a collision-limit estimate on CCSD(T)//PBE0-D3(BJ) gives the gas-phase reaction ZnH(OSiMe3) → ZnH + OSiMe3 (remark: not checked against measurements) a log10 of an upper bound on the high-pressure rate constant in s⁻¹ (200 °C) of -34.6, a log10 of an upper bound on the high-pressure rate constant in s⁻¹ (300 °C) of -25.5 and a log10 of an upper bound on the high-pressure rate constant in s⁻¹ (400 °C) of -19.1. r2SCAN+rVV10 predicts that (001)-oriented polar orthorhombic Hf0.5Zr0.5O2 (space group Pca2_1) between short-circuited (111)-oriented tungsten electrodes (8 cation planes thick, ordered alloy, bcc W strained to fit the film, abrupt single-domain model, polarization counted from cubic fluorite, at the interface that the polarization points toward) (remark: not checked against measurements; the electrode is strained by up to 6.7%; the film reconstructed here) has an areal density of contacts from the film's O to the electrode's W of 7.6 per nm², a shortest length of contacts from the film's O to the electrode's W of 1.97 Å, a mean length of contacts from the film's O to the electrode's W of 2.11 Å, an areal density of contacts from the film's Zr to the electrode's W of 16.4 per nm², a shortest length of contacts from the film's Zr to the electrode's W of 2.89 Å and a mean length of contacts from the film's Zr to the electrode's W of 3.36 Å. harmonic transition-state theory on RPBE//rev-vdW-DF2 predicts that MoOBr3* → MoBr3* + O* on the Si-terminated Mo3Si(110) surface has a log10 of the forward rate constant in s⁻¹ (200 °C) of 5.7, a log10 of the forward rate constant in s⁻¹ (300 °C) of 7.0, a log10 of the forward rate constant in s⁻¹ (400 °C) of 8.0 and a log10 of the backward rate constant in s⁻¹ (300 °C, per site at unit coverages) of 3.9. r2SCAN gives Cu substituting for Co at the Σ11 (113)[1-10] symmetric tilt grain boundary in fluorite CoSi2 (substituting on the most open Co site, one solute atom per 0.94 nm²) (remark: not checked against measurements) a segregation energy from a substitutional site in bulk CoSi2 (negative if bound) of 0.15 eV. ωB97X-D3(BJ) gives gaseous BaCl⁺ (singlet, cation of: barium monochloride) a zero-point energy of 0.022 eV and a harmonic wavenumber of 361 cm-1. r2SCAN+rVV10 predicts that AlCl3 adsorbed on fluorinated hexagonal La2O3(0001), with 15.0 F per nm² (coverage 0.83 per nm², intact) (remark: one of several forms of this termination; the surface is metastable, as it has a lower form; a bond of the surface opens) has a shortest bond from adsorbate Cl to surface La of 3.09 Å, a shortest bond from adsorbate Al to surface F of 1.84 Å and a largest change in Al-Cl bond length on adsorption of 0.321 Å. HSE06 gives W at the Al position in sapphire (Al2O3) (charge-state-specific ground-state geometry) (remark: the supercell may bias an open shell's anisotropy; not checked against measurements) a lowest principal value of the elastic dipole (positive if it expands the crystal) (charge +2, Fermi level at the valence band top) of 7.4 eV, a middle principal value of the elastic dipole (positive if it expands the crystal) (charge +2, Fermi level at the valence band top) of 11.2 eV and a highest principal value of the elastic dipole (positive if it expands the crystal) (charge +2, Fermi level at the valence band top) of 25.5 eV. r2SCAN+rVV10 gives the reaction Si-N + HF → Si-F + H-N of one molecule with one Si-N bond in amorphous Si2N2O (at one 1.75 Å bond picked as typical, with the attacked Si bonded to 2 O and 2 N, and the leaving N to 3 Si at angles of 131° and 132° to the bond, at the transition state) (remark: a learned potential made the glass) a Bader charge of the attacked Si of 3.18 e, a Bader charge of the leaving N of -2.10 e, a Bader charge of the molecule's F of -0.81 e and a Bader charge of the transferred H of 0.56 e. r2SCAN+rVV10 predicts that the reaction O-[C3H9Si]* + Hf(NMe2)4 → O-Hf(NMe2)3* + [C3H9Si]NMe2 (Hf(NMe2)4 = tetrakis(dimethylamido)hafnium) at a full inhibitor layer of (dimethylamino)trimethylsilane (bound by SiMe3(NMe2) + H* → SiC3H9* + C2H7N; 3.4 per nm²) on amorphous InGaZnO4 with 6.9 OH/nm² (1.16 nm² surface unit cell) (remark: not checked against measurements; from a constrained structure, not a true saddle; one patch of a glass that a learned potential made; the slab has a lower form) has a transition-state energy (relative to the separated reactants) of 2.03 eV and an activation barrier (from the adsorbed state) of 2.64 eV. HSE06 predicts that an Au–C defect pair (Au_Si–C_Si) in Si (charge -1, spin 1, about C3v symmetry, nucleus: Si with 4 Si at 2.35 to 2.37 Å, 3.82 Å from the atom with the most spin, mean of 6 alike) (remark: the isotropic part lacks core polarization) has a principal ²⁹Si hyperfine value (smallest in size) of -9.11 MHz, a principal ²⁹Si hyperfine value (middle in size) of -9.70 MHz and a principal ²⁹Si hyperfine value (largest in size) of -15.2 MHz. r2SCAN+rVV10 predicts that the reaction Si-O + H2 → Si-H + H-O of one molecule with one Si-O bond in low-k organosilicate glass (SiCOH) with a 1:1 CH3:Si ratio (Si22C22O33H66 supercell) (at one 1.63 Å bond picked as typical, with the attacked Si bonded to 3 O and 1 C, and the leaving O to 2 Si at an angle of 133° to the bond, before the molecule comes) (remark: the glass is a bond-switching model) has a Bader charge of the attacked Si of 3.15 e and a Bader charge of the leaving O of -1.64 e. r2SCAN predicts that polar orthorhombic (Pca21) Hf0.5Zr0.5O2 with Al on 6.25% of the cation sites and compensating vacancies on 1.56% of the O sites (polar-phase (001) in-plane lattice, ε_∥ = -3%, this phase in its lowest-energy epitaxial orientation, single quasirandom Hf15Zr15Al2O63 supercell) (remark: not checked against measurements) has a shortest edge of the pseudocubic cell of 4.879 Å, a middle edge of the pseudocubic cell of 5.103 Å and a longest edge of the pseudocubic cell of 5.315 Å. ωB97M-V//ωB97X-D3(BJ) predicts that the gas-phase dissociative electron attachment e⁻ + imidazole → C3H3N2 (SMILES C1=CN=C[N]1) + H⁻ (remark: not checked against measurements) has a thermochemical threshold energy at 0 K of 3.31 eV. optB88-vdW//rev-vdW-DF2 predicts that the reaction CH3OH* + F* → CH3O* + HF* on W(110) (remark: not checked against measurements) has a reaction energy (each species adsorbed separately) of 0.18 eV. rev-vdW-DF2//r2SCAN+rVV10 gives (cyclopentadienyl)trimethoxohafnium adsorbed on a full inhibitor layer of aniline (bound by aniline → C6H6N* + ½ H2; 1.9 per nm²) on Ru (0001), bare (1.57 nm² surface unit cell) (remark: not checked against measurements) a molecular adsorption energy (negative if bound) of -0.80 eV. r2SCAN predicts that a free-standing 4.1 nm thick (0001) film of Os (P63/mmc) (19 monolayers) (remark: a lower magnetic state may have been missed) has a density of states at the Fermi level of 0.633 states/(eV atom).